Simulation summary

CuMn2O5 [C2/c] / r²SCAN+U / shear elastic modulus 99 GPa / modulus of elasticity 253 GPa
hexagonal Fe3Sc2Si [P63/mmc] / r2SCAN / shear elastic modulus 90 GPa / modulus of elasticity 217 GPa
monoclinic V6O5F19 [Cm] / r²SCAN+U+rVV10 / shear elastic modulus 25 GPa / modulus of elasticity 59 GPa
tetragonal Al2CoMn [P4/mmm] / r2SCAN / shear elastic modulus 100 GPa / modulus of elasticity 235 GPa
triclinic U3O10H2 [P-1] / r2SCAN / shear elastic modulus 27 GPa / modulus of elasticity 70 GPa
Lu3Th [P63/mmc] / r2SCAN / shear elastic modulus 30 GPa / modulus of elasticity 75 GPa
orthorhombic Rb7O3F [Cmcm] / r2SCAN / shear elastic modulus 9 GPa / modulus of elasticity 24 GPa
orthorhombic CoZr5 [Cmcm] / r2SCAN / shear elastic modulus 40 GPa / modulus of elasticity 106 GPa
cubic NiCo3 [Pm-3m] / r²SCAN+rVV10 / shear elastic modulus 92 GPa / modulus of elasticity 243 GPa
Tb5GeSi2 [I4/mcm], no spin / r2SCAN / shear elastic modulus 36.4 GPa / modulus of elasticity 92.4 GPa
triclinic Ag2I3Br [P-1] / r²SCAN+rVV10 / shear elastic modulus 8 GPa / modulus of elasticity 22 GPa
rhombohedral Ga3Te [R-3m] / r²SCAN+rVV10 / shear elastic modulus 23 GPa / modulus of elasticity 60 GPa